Cu$_5$Se$_3$ (No. 139) | r2SCAN+rVV10 | enthalpy of formation: -0.03 eV/atom
CuRuO$_2$ (No. 11) | r2SCAN+U | calculated density: 7.18 g/cm3 | decomposition energy ΔE$_d$ (compound minus competing phases): 112 meV atom⁻¹
diphosphorus pentoxide (No. 62) | HSE06 | computed lowest direct bandgap: 7.28 eV
CrSn$_3$P$_4$ (No. 13) | r2SCAN+rVV10 | net magnetic moment μ: 0.00 Bohr magnetons per atom
SrBiCdFeO$_6$ (No. 146) | r2SCAN+U | cell volume per atom: 12.9 Å^3/atom
Sc$_3$HfH$_8$(201) slab (No. 65) | r2SCAN | surface energy σ: 1.08 J m⁻²
zinc-blende boron arsenide | r2SCAN | net magnetic moment μ: 0.00 Bohr magnetons per atom
Au2Se3 (P21/m), no spin | r2SCAN+rVV10 | cell volume per atom: 23.8 Å^3/atom